DFT results

prereaction complex for gas-phase formation of Zr(CH3O)2Cl2 and HCl from Zr(CH3O)Cl3 and CH3OH by protonolysis, multiplicity: singlet by ωB97X-D3(BJ) => Zr–Cl distance (bond broken in the reaction) 2.39 Å, zirconium-chlorine bond order from Mayer analysis for the bond that the reaction breaks 0.90, H–O distance (bond broken in the reaction) 0.97 Å, hydrogen-oxygen bond order from Mayer analysis for the bond that the reaction breaks 0.94, d(Zr–O) for the bond formed by the reaction 2.33 Å, Mayer bond order for the zirconium–oxygen bond established in the course of the reaction 0.28